Formula  Space group  Case  Functional  Remark  Result
amorphous SiO2 with 4.1 OH per 100 Å² of surface  -  RuO4 adsorbed on a full inhibitor layer of methanesulfonic acid (bound by MeSO3H + OH* → CH3SO3* + H2O; 3.4 per nm²), less one molecule per cell,, supercell area of 1.45 nm²  transition-state theory on rev-vdW-DF2//r2SCAN+rVV10  not checked against measurements; one patch of a glass that a learned potential made; the slab has a lower form; with estimated vibrations  Arrhenius activation energy of molecular desorption at 250 °C 0.36 eV; log10 of the rate constant for non-dissociative desorption in s⁻¹ at 150 °C 11.0; log10 of the rate constant for non-dissociative desorption in s⁻¹ at 250 °C 11.9; log10 of the rate constant for non-dissociative desorption in s⁻¹ at 350 °C 12.4
non-crystalline InGaZnO4 formed by cooling at 270 kelvin per picosecond  -  In atom (bonded to 5 O; to 6 O without the defect; 2.59 Å from the defect) at an O vacancy holding one H (charge -1; as H on metal; the missing O was bonded to 1 In, 1 Ga and 2 Zn; nearest metals Zn at 1.7 Å, Zn at 1.8 Å, Ga at 1.8 Å, In at 2.6 Å and Zn at 3.3 Å)  LAK on r2SCAN geometries  such values missed their lab check, which had only other elements; a learned potential made the glass; it may ionize in a larger cell; metals trap two of the electrons, and in HSE06 such forms are almost never as stable as charge +1  C_Q(¹¹⁵In) -292 MHz
elementary step CH3OH* + * → CH3O* + H* on Ru(10-11)  -  -  rev-vdW-DF2  this method missed its lab check  transition-state energy relative to the adsorbed reactant 0.48 eV; TS energy vs. gas-phase reactant -0.34 eV
monoclinic hafnium dioxide  #14  point defect P_O, at the O site with 3 Hf neighbors (average distance 2.08 Å), spin moment 1 μB in the 0 charge state and 0 μB in the -1 charge state  r²SCAN  one charge is never the lowest (negative U)  mass-weighted lattice relaxation ΔQ between the 0 and -1 charge states 2.14 amu^½ Å; ΔR_max between charge states 0 and -1 0.15 angstrom
clean, 2×1-reconstructed (001) face of silicon  -  band of the bend of SiH bonded to three Si (2 modes per cell) at the reacting site after the step Si2H6(g) → Si2H5* + H* (at neighbouring atoms of two dimers in one row (bare Si and bare Ge)), simulation cell of 2.4 nm²  r2SCAN+rVV10  the product may have lower forms  harmonic freq. (intensity-weighted avg.) 624 cm-1; harmonic freq. (deuterated, H → D) 458 cm-1